Formula	Case	Functional	Remark	Result
a (111) superlattice of perovskite SrTiO3 and CaHfO3	2 and 2 cation planes in turn, stress-free, space group R3, pseudocubic axes a ≤ b ≤ c	LDA	not checked against measurements	length of lattice vector a 3.922 Å; b 3.922 Å; cell parameter along the c axis 3.922 Å; unit-cell volume per formula unit (V/Z) 60.32 Å3; average bond angle at the anions bridging octahedra 156.2 °; maximum deviation from 90° of the angles between lattice vectors 0.6 °
the reaction CH3CCHCH* → CH2CCHCH* + H* on Si-terminated PtSi(011) (axes b < a < c)	-	r2SCAN+rVV10//rev-vdW-DF2	not checked against measurements	reaction energy for separately adsorbed reactants and products -0.25 eV
wurtzite GaN co-doped with Mg (8.33% of cation sites) and Ta (4.17% of cation sites)	zero stress, single Ga42Mg4Ta2N48 SQS, monodomain state	PBEsol	the same calculation in r2SCAN+rVV10 missed its lab check	d33 3.7 pm/V; d31 -1.8 pm/V; d15 -3.3 pm/V; substrate-clamped piezoelectric response d33,f along c 2.69 pm/V
SiHCl3 adsorbed on α-cristobalite SiO2(101) with 4.9 Si-CH3 per nm²	non-dissociative adsorption, θ = 0.61 nm⁻²	r2SCAN+rVV10	-	total Bader charge summed over the adsorbate atoms, net of nuclear charge 0.00 e; ΔE_vac on adsorption 0.20 eV
interstitially incorporated O2 molecule in amorphous-phase InGaZnO4	at a site beside a void where it rests at charge 0 as a triplet O2 molecule, with O bonded to Zn at 2.47 Å, and O bonded to In at 2.52 Å, In at 2.59 Å	HISS	a learned potential made the glass; not checked against measurements, and a related check on crystals missed; one site in one model	transition level (0/-2) below E_c 1.26 eV; acceptor level (0/-1) below E_c 1.35 eV; double acceptor level (-1/-2) below E_c 1.16 eV
hydroxylated m-HfO2(-111) (2.3 terminal OH and 2.3 μ-OH per nm²)	band of the twist of CH2 bonded to C and S (mixed with the rock of CH3 bonded to C; wag of CH2 bonded to C and S; one mode per cell) at the reacting site after the step OH* + EtSH → SEt* + H2O, slab model with a cell area of 1.3 nm²	PBEsol	not checked against measurements; the product may have lower forms; rough, from few k-points	in-plane IR intensity per cell (x + y) 4.0 km/mol
O vacancy occupied by a single H atom in amorphous In-Sn-Zn-O (In:Sn:Zn = 3:1:2)	averaged across sites	HISS	a learned potential made the glass; not checked against measurements; in r2SCAN it would probably ionise first at some sites	lowest activation energy for one-step transfer of H from metal to oxygen forming OH, charge +1 1.38 eV; minimum one-step diffusion barrier for H hopping between metal neighbors in the +1 charge state 1.61 eV
4H-SiC	silicon–oxygen complex (Si_{C}–O_{i}), 4H polytype, charge 0, C1 symmetry, local vibrational mode: the 3rd highest of 3 found about its light atoms, an asymmetric Si-Si-Si stretch, in a phonon gap	HSE06 at r2SCAN's lattice	its lab check passed, but had no case like this; the structure changed as it relaxed	ν_harm 674 cm-1